At the PBEsol level, Cd8Mg2SeSTe8 in P1, #1 shows an excess enthalpy over a mechanical mixture of Cm Cd4MgSTe4 and Cm Cd4MgSeTe4 of 0.092 meV/atom and a hole conductivity effective mass (directional harmonic mean) of 0.196 m_0.